DFT results

formula & space group & system & functional & remark & result \\
\hline
rhombohedral ordered In$_{0.5}$Ga$_{0.5}$P & R$\bar{3}$m, no. 166 & - & PBE+D3(BJ) & - & DOS within ~0.2 eV of E$_{F}$ 0.560 states/eV per atom; Fermi-surface average of v$_{F}$ 6.661 10⁵ m/s \\
monoclinic CoNiAl$_{2}$ & P2$_{1}$, no. 4 & - & r2SCAN & - & DOS within ~0.2 eV of E$_{F}$ 0.731 states/eV per atom \\
Sn & P63/mmc & (0001) surface, 23.0 Å film, hydrogen-capped & PBE & doubtful & DOS within ~0.2 eV of E$_{F}$ 0.030 states/eV per atom \\
tetragonal CuO & P4$_{2}$/mmc, no. 131 & (101) slab, 7.6 Å thick & r2SCAN & - & DOS within ~0.2 eV of E$_{F}$ 0.679 states/eV per atom \\
AuIn & - & (110) film, thickness ~8 Å, Ag replacing the outermost Au atoms & PBE & doubtful & DOS within ~0.2 eV of E$_{F}$ 0.348 states/eV per atom \\
alpha-Nb$_{2}$C & Pnma, no. 62 & (100) slab, 5.4 Å thick & PBEsol & - & DOS within ~0.2 eV of E$_{F}$ 0.994 states/eV per atom \\
orthorhombic TaNb$_{2}$C$_{3}$ & Immm, no. 71 & (001) slab, 19.0 Å thick & PBE & - & DOS within ~0.2 eV of E$_{F}$ 0.392 states/eV per atom \\
TiGa3 & Pm-3m & - & r²SCAN+SOC & - & DOS within ~0.2 eV of E$_{F}$ 0.517 states/eV per atom; Fermi-surface average of v$_{F}$ 6.113 10⁵ m/s \\
TiWNi4 & C2/m & (100) surface, 3.9 Å film & PBEsol & - & DOS within ~0.2 eV of E$_{F}$ 1.392 states/eV per atom \\
Co$_{3}$Se$_{4}$ & - & (001) film, ~11 Å thick & LDA & - & DOS within ~0.2 eV of E$_{F}$ 0.912 states/eV per atom \\
cubic PdSe$_{2}$ & Pa$\bar{3}$, no. 205 & (010) slab, 6.3 Å thick & LDA & - & DOS within ~0.2 eV of E$_{F}$ 0.265 states/eV per atom \\
cubic Ag & Fm$\bar{3}$m, no. 225 & (311) slab, 12.5 Å thick & BLYP & - & DOS within ~0.2 eV of E$_{F}$ 0.265 states/eV per atom \\
rhombohedral TaSiC$_{2}$ & R3m, no. 160 & (11$\bar{2}$0) slab, 9.6 Å thick & PBEsol & - & DOS within ~0.2 eV of E$_{F}$ 0.247 states/eV per atom \\
AuCu4Al5 & Cm & - & BLYP & - & DOS within ~0.2 eV of E$_{F}$ 0.222 states/eV per atom \\
Ir$_{2}$P & - & (111) film, thickness ~10 Å, Rh replacing the outermost Ir atoms & optB88-vdW & - & DOS within ~0.2 eV of E$_{F}$ 0.357 states/eV per atom \\
orthorhombic K$_{2}$Au$_{3}$ & Immm, no. 71 & (100) slab, 7.3 Å thick & r2SCAN & doubtful & DOS within ~0.2 eV of E$_{F}$ 0.340 states/eV per atom \\